Computed values

According to DFT (r2SCAN), TiSi5N8 [Pm] has a computed band gap of 2.48 eV.